First-principles data

formula	space group	case	functional	remark	substitution energy [eV]
Nb2AsP	P1, triclinic	Ti on the Nb site (TiNb) (site 2 of 4), substitution level 1/12	PBEsol	-	0.0
MgSiO3	Imm2, orthorhombic	B on the Si site (BSi) (site 1 of 2), substitution level 1/6	PBEsol	doubtful: it includes the strain energy of another functional's geometry	5.1
Ni2SiO4 spinel	-	Al on the Ni site (AlNi), substitution level 1/8	PBE	-	-4.1
cadmium zinc telluride (Cd2ZnTe3)	I-4m2, tetragonal	Mn on the Zn site (MnZn), substitution level 1/5	SevenNet-l3i5 (machine-learned potential)	-	0.6
Pb2ZrTiO4S2	I4mm, tetragonal	Br on the S site (BrS) (next to 1 Zr), substitution level 1/6	LDA	-	0.7
cadmium mercury telluride (CdHg2Te3)	C2, monoclinic	Ga on the Hg site (GaHg), substitution level 1/8	optB86b-vdW	doubtful: it includes the strain energy of another functional's geometry	0.2
hafnium sulfide (Hf2S)	Cmcm, orthorhombic	Cl on the S site (ClS), 1-in-8 doping, with -0.75% equibiaxial strain parallel to (11-20)	PBE	-	1.8
ZnSiPAs	R3m	In substituting for Zn, 1 in 7	rev-vdW-DF2	-	0.5
GeSi3C3Sn	P3m1, trigonal	In on the Ge site (InGe), substitution level 1/4	PET-OMat-S (machine-learned potential)	-	0.0
magnesium zinc oxide (Mg2Zn3O5)	R3m, rhombohedral	S on the O site (SO) (site 2 of 5), substitution level 1/15	MACE-MPA-0 (machine-learned potential)	-	2.4
Ga4Al2As5N	Pm	Sn substituting for Ga (site 2 of 4), 1 in 8	PBE	doubtful: it includes the strain energy of another functional's geometry	1.0
SnGeTe2	R3m	C substituting for Ge (site 1 of 2), 1 in 8	MACE-MPA-0 (machine-learned potential)	-	4.0
Ge3Si5	P3m1, trigonal	P on the Ge site (PGe) (site 3 of 3), substitution level 1/12	PBEsol	-	0.3
SnGe2Si3N8	Pm	Sb substituting for Ge (site 1 of 2), 1 in 4	PBEsol+D3(BJ)	doubtful: it includes the strain energy of another functional's geometry	3.4
WMoO6	P4cc	Ta substituting for W, 1 in 4	LAK	doubtful: it includes the strain energy of another functional's geometry	-0.5
cobalt silicide (CoSi2)	I4/mmm, tetragonal	Al on the Si site (AlSi), 1-in-16 doping, with -1.2% equibiaxial strain parallel to (001)	PET-MAD-S 1.6 (machine-learned potential)	-	0.2
bcc Li	-	Y at a substitutional site (YLi), substitution level 1/54	PBE	-	0.7
HfSnO4	Pmn21	Bi substituting for Sn, 1 in 4	LDA	-	2.9
lithium gallium sulfide (LiGaS2)	P-3m1, trigonal	P on the S site (PS), substitution level 1/18	PBE+D3(BJ)	doubtful: it includes the strain energy of another functional's geometry	2.6
Al3BSb2As2	Pmm2, orthorhombic	Si on the B site (SiB), substitution level 1/4	PET-OMat-S+D3(BJ) (machine-learned potential)	-	-1.0
cristobalite-type BPO4	I-4	Si substituting for P, 1 in 5	r2SCAN	doubtful	1.6
GaAl5As6	Pmm2	Se substituting for As (site 3 of 4), 1 in 24	PET-OMat-S (machine-learned potential)	-	-0.3
gallium aluminum arsenide (GaAl4As5)	R3m, rhombohedral	Ge on the As site (GeAs) (site 2 of 5), substitution level 1/15	LDA	doubtful: it includes the strain energy of another functional's geometry	1.9
WMoSe2Te2	P3m1	Bi substituting for Se (site 1 of 4), 1 in 16	optB86b-vdW	doubtful: it includes the strain energy of another functional's geometry	2.3